{"compound": "Hf2Ti3GeO12", "space_group": "Cmm2", "method": "r²SCAN", "mean atomic volume [A^3/atom]": 10.9}
{"compound": "ScVB4", "space_group": "P6/mmm", "method": "r²SCAN", "r2SCAN electron-phonon resistivity at 300 K in the lowest-resistivity direction [μΩ·cm]": 8.87, "r2SCAN electrical resistivity anisotropy ratio (max/min)": 2.15, "ρ_ph(77 K) from Ziman's formula with r2SCAN [μΩ·cm]": 0.35, "phonon-limited (1/ρ)(dρ/dT) at T = 300 K from r2SCAN [% per K]": 0.546, "Drude relaxation time at 300 K (r2SCAN) [fs]": 29.6, "r2SCAN plasma frequency [eV]": 3.91}
{"compound": "Rb2Ba2Mg7Ga4F24", "space_group": "No. 164", "method": "r2SCAN+rVV10, at 300 K with vibrations", "equilibrium volume at 300 K (r2SCAN + phonons) [A^3/atom]": 14.39}
{"compound": "Ra2U2O7", "space_group": "No. 63", "method": "r2SCAN+U", "calculated density [g/cm3]": 8.51, "ΔE vs. competing phases [meV per atom]": 33}
{"compound": "Ti2NbO", "space_group": "P21", "method": "r2SCAN+rVV10", "net magnetic moment μ [μB per atom]": 0.00}
{"compound": "Hf2ZrO6", "space_group": "No. 141", "method": "r2SCAN0", "static dielectric constant": 12.1}
{"compound": "Li4Al8Nb3VN16", "space_group": "No. 4", "method": "a switching path (energies and Berry phases in r2SCAN)", "intrinsic coercive field [MV/cm]": 19.0}
{"compound": "Sm3InS", "space_group": "No. 62", "method": "r2SCAN+rVV10", "mean atomic volume [A^3/atom]": 27.9}